| crystal | space group | theory | remark | bulk over shear modulus | longitudinal sound speed [km/s] | transverse sound speed [km/s] | mean sound speed [km/s] | Debye temperature [K] | minimum lattice thermal conductivity [W/(m K)] |
|---|---|---|---|---|---|---|---|---|---|
| tetragonal ZrPtZn5 intermetallic | P4/mmm | r2SCAN | metallic, and in good metals electrons carry most of the heat | 2.30 | 4.54 | 2.38 | 2.66 | 310 | 0.79 |